Simulation summary

## orthorhombic scandium monogermanide in Pnma, (001) slab, 10.8 Å thick film
r²SCAN results
mean nearest-neighbour distance: 2.655 Å
film thickness (nucleus to nucleus): 9.790 Å
shortest interatomic contact: 2.555 Å

## orthorhombic Cu₂AlTeSe₂ in Cmc2₁, (100) slab, 17.7 Å thick film
r²SCAN results
mean nearest-neighbour distance: 2.395 Å
film thickness (nucleus to nucleus): 16.20 Å
shortest interatomic contact: 2.304 Å

## monoclinic beryllium diphosphide in P2₁/c, (001) slab, 10.3 Å thick film
HSE results
mean nearest-neighbour distance: 2.104 Å
film thickness (nucleus to nucleus): 9.655 Å
shortest interatomic contact: 2.050 Å

## tetragonal Cd₂SPo in I-42d, (110) slab, 4.4 Å thick film
HSE results
mean nearest-neighbour distance: 2.574 Å
film thickness (nucleus to nucleus): 3.286 Å
shortest interatomic contact: 2.476 Å

## tetragonal Hf₅Se₄ in I4/m, (110) slab, 21.9 Å thick film
r²SCAN results
mean nearest-neighbour distance: 2.745 Å
film thickness (nucleus to nucleus): 19.49 Å
shortest interatomic contact: 2.695 Å

## orthorhombic CoIn₂ in Fddd, (100) slab, 3.9 Å thick film
r²SCAN results
mean nearest-neighbour distance: 2.553 Å
film thickness (nucleus to nucleus): 3.395 Å
shortest interatomic contact: 2.417 Å

## LaO2 in Amm2, (010) surface, 3.7 Å film
r²SCAN results
mean nearest-neighbour distance: 1.987 Å
film thickness (nucleus to nucleus): 3.172 Å
shortest interatomic contact: 1.475 Å

## tetragonal CsK₂AsO₄ in I-42m, (100) slab, 9.6 Å thick film
HSE results
mean nearest-neighbour distance: 2.082 Å
film thickness (nucleus to nucleus): 8.030 Å
shortest interatomic contact: 1.681 Å

## monoclinic Ni₃Te₂Se₄ in C2/m, (010) slab, 7.3 Å thick film
r²SCAN results
mean nearest-neighbour distance: 2.323 Å
film thickness (nucleus to nucleus): 5.513 Å
shortest interatomic contact: 2.226 Å

## rhombohedral Rh₄Co in R-3m, (11-20) slab, 7.9 Å thick film
r²SCAN results
mean nearest-neighbour distance: 2.511 Å
film thickness (nucleus to nucleus): 6.488 Å
shortest interatomic contact: 2.366 Å

## hexagonal Zr₂VFe₃ in P6₃/mmc, (10-10) slab, 13.0 Å thick film
r²SCAN results
remark: doubtful
mean nearest-neighbour distance: 2.615 Å
film thickness (nucleus to nucleus): 11.76 Å
shortest interatomic contact: 2.435 Å

## orthorhombic Zn₂SnSiN₄ in Pmn2₁, (010) slab, 11.2 Å thick film
HSE results
mean nearest-neighbour distance: 1.842 Å
film thickness (nucleus to nucleus): 9.234 Å
shortest interatomic contact: 1.730 Å